{"formula": "Ti3NbO8", "sg": "P2/m", "case": "(001) surface, ending in O over Ti", "xc": "r2SCAN+U", "workfunction [eV]": 5.34}
{"formula": "InPtSr (101) surface", "sg": "No. 62", "case": "top layer SrPt, then Sr", "xc": "DFT (r2SCAN)", "workfunction [eV]": 2.64}
{"formula": "Ga2PdSc (110) surface", "sg": "No. 63", "case": "top layer Sc, then Pd", "xc": "DFT (r2SCAN)", "workfunction [eV]": 3.34}
{"formula": "NiTiP (210) surface", "sg": "No. 62", "case": "top layer P, then Ti", "xc": "DFT (r2SCAN)", "workfunction [eV]": 4.30}
{"formula": "cubic Laves phase Ir2Tm (100) surface", "case": "top layer a half layer of Ir, then Tm", "xc": "DFT (r2SCAN)", "workfunction [eV]": 4.11}
{"formula": "Ir3Y5 (0001) surface", "sg": "No. 193", "case": "top layer a half layer of Y, then Y3Ir3", "xc": "DFT (r2SCAN)", "workfunction [eV]": 2.90}
{"formula": "Pt2MgCa2 (011) surface", "sg": "No. 71", "case": "top layer a half layer of Mg, then Pt", "xc": "DFT (r2SCAN)", "workfunction [eV]": 3.34}
{"formula": "Mo2S3 (10-2) surface", "sg": "No. 11", "case": "top layer S, then Mo (out of MoS) and S", "xc": "DFT (r2SCAN)", "workfunction [eV]": 4.92}
{"formula": "ullmannite-type PdSbS (210) surface", "case": "top layer S (out of Sb2S2), then a half layer of Pd, Sb2S (out of Sb2S2) and Pd", "xc": "DFT (r2SCAN)", "workfunction [eV]": 5.18}
{"formula": "Cu5Si (11-20) surface", "sg": "No. 189", "case": "top layer Cu2Si, then 3 Cu", "xc": "DFT (r2SCAN)", "workfunction [eV]": 4.80}
{"formula": "NaPb3", "sg": "Pm-3m", "case": "(110) surface, ending in NaPb over 2 Pb", "xc": "DFT (r2SCAN)", "workfunction [eV]": 3.22}
{"formula": "In3Sr7O2 (010) surface", "sg": "No. 65", "case": "top layer Sr2O, then SrIn", "xc": "DFT (r2SCAN)", "workfunction [eV]": 2.58}
{"formula": "Zn3RhCa2 (01-12) surface", "sg": "No. 166", "case": "top layer a half layer of Zn, then Ca", "xc": "DFT (r2SCAN)", "workfunction [eV]": 2.97}
{"formula": "Sb2AsSe (001) surface", "sg": "No. 8", "case": "top layer Se, then Sb", "xc": "r2SCAN+rVV10", "workfunction [eV]": 4.43}
{"formula": "PbTe3 (111) surface", "sg": "No. 123", "case": "top layer a half layer of PbTe, then 2 Te", "xc": "r2SCAN+rVV10", "workfunction [eV]": 4.44}
{"formula": "AuSrBaO3 (100) surface", "sg": "No. 12", "case": "top layer 2 O, then BaSr", "xc": "DFT (r2SCAN)", "workfunction [eV]": 1.55}
{"formula": "Ga4Ce3Cl (101) surface", "sg": "No. 140", "case": "top layer Cl, then Ga", "xc": "DFT (r2SCAN)", "workfunction [eV]": 3.75}
{"formula": "L12 Pt3Zr (110) surface", "case": "top layer a half layer of Pt, then ZrPt", "xc": "DFT (r2SCAN)", "workfunction [eV]": 4.67}
{"formula": "La2NiGa12", "sg": "P4/nbm", "case": "(100) surface, ending in 2 Ga over La2NiGa4", "xc": "DFT (r2SCAN)", "workfunction [eV]": 3.82}
{"formula": "Zn5PdY6 (011) surface", "sg": "No. 71", "case": "top layer a half layer of Pd, then Y", "xc": "DFT (r2SCAN)", "workfunction [eV]": 3.24}
{"formula": "NiCo3Y2 (01-12) surface", "sg": "No. 166", "case": "top layer a half layer of Y, then CoNi", "xc": "DFT (r2SCAN)", "workfunction [eV]": 3.18}
{"formula": "GaIn4Zn (100) surface", "sg": "No. 97", "case": "top layer 2 In, then 2 In", "xc": "DFT (r2SCAN)", "workfunction [eV]": 4.11}
{"formula": "GaZr5 (010) surface", "sg": "No. 65", "case": "top layer 2 Zr, then ZrGa", "xc": "DFT (r2SCAN)", "workfunction [eV]": 4.01}
{"formula": "MnBaSb2 (105) surface", "sg": "No. 139", "case": "top layer Mn, then BaSb", "xc": "r2SCAN+rVV10", "workfunction [eV]": 3.05}
{"formula": "Hg2Sr (001) surface", "sg": "No. 74", "case": "top layer 2 Hg, then Sr", "xc": "DFT (r2SCAN)", "workfunction [eV]": 3.72}
{"formula": "Sn2AlNb5 (110) surface", "sg": "No. 140", "case": "top layer Nb2Sn2, then 2 Nb", "xc": "DFT (r2SCAN)", "workfunction [eV]": 4.29}
{"formula": "GaBi2O5 (100) surface", "sg": "No. 15", "case": "top layer a half layer of O, then O and Bi", "xc": "DFT (r2SCAN)", "workfunction [eV]": 5.89}
{"formula": "YNi2B2C", "sg": "I4/mmm", "case": "(101) surface, ending in Ni over B", "xc": "DFT (r2SCAN)", "workfunction [eV]": 4.86}
{"formula": "WTi3 (111) surface", "sg": "No. 225", "case": "top layer Ti, then Ti and W", "xc": "DFT (r2SCAN)", "workfunction [eV]": 3.52}
{"formula": "SrV4O8", "sg": "C2/m", "case": "(20-1) surface, ending in 2 O over V", "xc": "DFT (r2SCAN)", "workfunction [eV]": 3.94}
{"formula": "Al12FeMn (011) surface", "sg": "No. 38", "case": "top layer Al, then 2 Al, 2 Al, Al and Mn", "xc": "DFT (r2SCAN)", "workfunction [eV]": 4.12}
{"formula": "PtNi3Y4 (001) surface", "sg": "No. 6", "case": "top layer Y, then Ni, Ni, Y, Y and Ni", "xc": "DFT (r2SCAN)", "workfunction [eV]": 2.53}